Computed values

DFT (r2SCAN) run on Ga2 Mn1 S4 [Pm, no. 6] finished: EFG tensor eigenvalue Vzz for Mn = 3.38 ×10²¹ V/m², quadrupole asymmetry parameter for manganese = 0.50, magnitude of e²qQ/h at the Mn site = 27.0 MHz, Mn NQR frequency ν_NQR (highest line) = 7.75 MHz